When the (110) surface of Hf3TiC4 (P4/mmm) (4.5 Å film) is calculated with PBEsol (remark: doubtful), the work function Φ is 3.36 eV.

We ran r2SCAN on a neutral vacancy on the Se sublattice (V(Se)) (next to 1 Al and 3 Ni) in tetragonal LiAlNi4Se8 (I-4m2, No. 119) (28-atom cell) and found that its electronic DOS in a window of about ±0.4 eV centered on the Fermi energy is 0.613 states/eV per atom.

When the (110) surface of rocksalt cadmium selenide (16.0 Å film) is calculated with RPBE (remark: doubtful), the electronic DOS in a window of about ±0.2 eV centered on the Fermi energy is 0.125 states/eV per atom.

When a neutral vacancy on the Ru sublattice (V(Ru)) in tetragonal RuCoAl2 (P4/mmm, No. 123) (32-atom cell) is calculated with r2SCAN, the electronic DOS in a window of about ±0.4 eV centered on the Fermi energy is 0.479 states/eV per atom.

When the (110) surface of half-Heusler TaCoSb (8.4 Å film) is calculated with PBE, the IP is 4.55 eV.

When the (010) surface of orthorhombic In2AlN3 (Imm2, No. 44) (5.1 Å film) is calculated with PBE, the computed lowest direct bandgap is 0.686 eV.

When trigonal TiAsI (P3m1, No. 156) is calculated with PET-OMat-S (machine-learned potential) (remark: doubtful: it includes the strain energy of another functional's geometry), the E_form is -0.58 eV/atom.

When the (11-20) surface of rhombohedral FeNiAs4 (R-3m, No. 166) (6.1 Å film) is calculated with rSCAN (remark: doubtful), the work function Φ is 4.99 eV.